Calculated properties

- InGaZnO4 in a low-density amorphous state at 4.75 g/cm³, Zn atom (with a share of the trapped electrons; neighbours O at 1.92 and 2.02 Å; nearest metal Zn at 2.32 Å; 4.16 Å from the defect) at interstitial H (charge -1; as a hydroxyl; nearest metals Zn at 2.4 Å, Zn at 2.4 Å, Zn at 2.5 Å, Zn at 2.5 Å and Ga at 2.6 Å): HSE06 on r²SCAN geometries (remark: such values missed their lab check; a learned potential made the glass; it may ionize in a larger cell; metals trap two of the electrons, and in HSE06 such forms are almost never as stable as charge +1) quadrupole coupling C_Q of ⁶⁷Zn 40.8 MHz, field-gradient asymmetry η 0.59